DFT-r2SCAN predicts that RbLiSnSe₃ (P2₁/m) has a r²SCAN energy gap without spin-orbit interaction of 1.11 eV.